Computed values

compound & case & method & remark & Arrhenius activation energy of the defect diffusivity (q = +1, 100–400 °C) [eV] & Arrhenius pre-exponential of the diffusivity as log10(D$_{0}$ in cm²/s), q = +1, T = 100–400 °C \\
\hline
H at an interstitial site in amorphous In-W oxide (In:W = 14:1 at. ratio) & realization no. 3 of the 156-atom cell & HISS + transition-state theory with r²SCAN prefactors & a learned potential made the glass; the activation energy is too high, to judge by measurements on In-Ga-Zn oxides & 1.46 & -1.3 \\
interstitial H in amorphous In2O3 (in cells of 150 atoms) & realization no. 2 of the 150-atom cell & r²SCAN + transition-state theory & a learned potential made the glass; the activation energy is too high, to judge by measurements on In-Ga-Zn oxides & 1.41 & -1.7 \\